Simulation summary

RuIrSi₂ in P4/mmm, (110) surface plane, 10.5 Å film; DFT-PBEsol; electronic density of states near the Fermi level (within about 0.2 eV) 0.329 states/eV per atom
hcp iridium in P6₃/mmc, (101̄0) surface plane, 9.4 Å film; DFT-r2SCAN; electronic density of states near the Fermi level (within about 0.2 eV) 1.125 states/eV per atom